According to rev-vdW-DF2, the band of the bend of OH bonded to Hf and Si (one mode per cell) at the reacting site before the step O-HfI3* + NH3 → O-HfI2(NH2)* + HI (earlier: HfI4 binds at O-H and loses I as HI) on α-cristobalite SiO2(101) with 4.9 single silanols per nm² (1.6 nm² cell) (remark: not checked against measurements) has an infrared intensity I⊥ (per cell, field perpendicular to the surface plane) of 82 km/mol.